Simulation summary

We ran DFT-r2SCAN on scandium titanium nitride (ScTiN2) [P4/nmm, #129] and found that its mass per unit volume is 4.85 g cm⁻³, its energy relative to competing phases is 31 meV/atom, its cohesive energy (E_coh) is 6.61 eV/atom and its DOS at EF is 0.29 per eV per atom.

When Ti3Al [I4/mmm] is calculated with DFT-r2SCAN, the mass per unit volume is 4.22 g cm⁻³, the energy relative to competing phases is 26 meV/atom and the DOS at EF is 0.73 per eV per atom. In the lab, Ti3Al (P63/mmc) shows a density of 4.2 g/cm³.

We ran DFT-r2SCAN on barium zinc silicide (BaZnSi) [P-6m2, #187] and found that its mass per unit volume is 4.78 g cm⁻³, its energy relative to competing phases is -28 meV/atom, its cohesive energy (E_coh) is 3.19 eV/atom and its DOS at EF is 0.26 per eV per atom.

We ran DFT-r2SCAN on Co16Si7BP8 [P1, #1] and found that its mass per unit volume is 6.53 g cm⁻³, its energy relative to competing phases is 36 meV/atom, its cohesive energy (E_coh) is 4.89 eV/atom and its DOS at EF is 0.18 per eV per atom.

We ran DFT-r2SCAN on CaZnGeO4 [Pnma, #62] and found that its mass per unit volume is 4.45 g cm⁻³, its energy relative to competing phases is 18 meV/atom and its cohesive energy (E_coh) is 4.95 eV/atom.

We ran r2SCAN+rVV10 on zinc beryllium selenide (Zn3BeSe4) [I-42m, #121] and found that its mass per unit volume is 5.16 g cm⁻³, its energy relative to competing phases is 9 meV/atom and its cohesive energy (E_coh) is 3.32 eV/atom.

We ran r2SCAN+rVV10 on Cd31CmPTe23S8 [Cm, #8] and found that its mass per unit volume is 5.67 g cm⁻³, its energy relative to competing phases is 40 meV/atom and its cohesive energy (E_coh) is 2.63 eV/atom.

When Ba3SiTe5 [Pna21, #33] is calculated with DFT-r2SCAN, the mass per unit volume is 5.01 g cm⁻³, the energy relative to competing phases is 36 meV/atom and the cohesive energy (E_coh) is 3.89 eV/atom.

When RaSr2(O2)3 [C2/c, #15] is calculated with DFT-r2SCAN, the mass per unit volume is 5.87 g cm⁻³, the energy relative to competing phases is 25 meV/atom and the cohesive energy (E_coh) is 4.48 eV/atom.

We ran DFT-r2SCAN on lutetium copper oxide (LuCuO2) [R-3m, #166] and found that its mass per unit volume is 7.76 g cm⁻³, its energy relative to competing phases is 31 meV/atom and its cohesive energy (E_coh) is 6.05 eV/atom.

We ran DFT (LDA) on PdAu10ZnTl6As4P8 [Pm, #6] and found that its mass per unit volume is 10.35 g cm⁻³, its energy relative to competing phases is 86 meV/atom and its DOS at EF is 0.28 per eV per atom.

When InGa4Sb5 [R3m] is calculated with r2SCAN+rVV10, the mass per unit volume is 5.60 g cm⁻³, the energy relative to competing phases is 15 meV/atom and the cohesive energy (E_coh) is 3.05 eV/atom.

We ran DFT-r2SCAN on scandium tungsten nitride (Sc6WN8) [Fmm2, #42] and found that its mass per unit volume is 5.29 g cm⁻³, its energy relative to competing phases is 48 meV/atom and its cohesive energy (E_coh) is 6.48 eV/atom.

We ran DFT-r2SCAN on tantalum gold carbide (Ta2Au2C) [P-3m1, #164] and found that its mass per unit volume is 16.50 g cm⁻³, its energy relative to competing phases is 17 meV/atom, its cohesive energy (E_coh) is 6.44 eV/atom and its DOS at EF is 0.44 per eV per atom.

We ran DFT-r2SCAN on manganese mononitride [P63/mmc, #194] and found that its mass per unit volume is 6.17 g cm⁻³, its energy relative to competing phases is 90 meV/atom, its cohesive energy (E_coh) is 4.51 eV/atom and its DOS at EF is 0.20 per eV per atom.

When Sc2ZrCo intermetallic [Pnma, #62] is calculated with DFT-r2SCAN, the mass per unit volume is 4.95 g cm⁻³, the energy relative to competing phases is 52 meV/atom, the cohesive energy (E_coh) is 4.73 eV/atom and the DOS at EF is 1.01 per eV per atom.